Calculated properties

solid Nb2Cl10, molecular crystal, space group P21/c, 2 formula units per primitive cell
functional: r²SCAN-D4//rev-vdW-DF2
remark: the same calculation in rev-vdW-DF2 missed its lab check on differences between like compounds; melting and decomposition are ignored
log10 of the vapor pressure in Pa (0 °C): 2.0
log10 of the vapor pressure in Pa (25 °C): 3.1
log10 of the vapor pressure in Pa (50 °C): 4.0
log10 of the vapor pressure in Pa (100 °C): 5.4
sublimation temperature at a vapor pressure of 1 Torr: 275 K

removal of one neutral iodine atom from AlBrI2⁺ in vacuum to leave AlBrI⁺
functional: ωB97M-V//ωB97X-D3(BJ)
remark: not checked against measurements
dissociation energy at 0 K: 1.14 eV